Crystal	Space group	System	Functional	Remark	Result
La4SiO8	Pnma	temp. 600 K	DFT-r2SCAN	-	phonon thermal conductivity along the a axis 1.1 W/(m K); κ_lat (b axis) 1.5 W/(m K); c-axis lattice thermal conductivity 1.7 W/(m K)
RbCuO2	Cmcm	-	DFT-r2SCAN	-	vib. free energy (50 K) 56 meV/atom; vib. free energy (100 K) 52 meV/atom; vib. free energy (200 K) 36 meV/atom; vib. free energy (298 K) 12 meV/atom; vib. free energy (600 K) -99 meV/atom; vib. free energy (1000 K) -303 meV/atom
Bi2O(SO4)2	P-1	holes	r2SCAN + spin-orbit coupling	The holes are so heavy that they may hop rather than move in bands, which the calculation assumes	Seebeck coefficient at 900 K and a carrier concentration of 1e+18 cm⁻³ 806 μV K⁻¹; Seebeck coefficient at 900 K and a carrier concentration of 1e+19 cm⁻³ 608 μV K⁻¹; Seebeck coefficient at 900 K and a carrier concentration of 1e+20 cm⁻³ 410 μV K⁻¹; Seebeck coefficient at 900 K and a carrier concentration of 1e+21 cm⁻³ 212 μV K⁻¹
MgBaF4	Cmc2_1	-	DFT-r2SCAN	-	frequency of the strongest IR mode 260 cm^-1; IIR of the strongest band 189 km/mol; total infrared intensity 1474 km/mol; maximum polar LO phonon wavenumber 568 cm^-1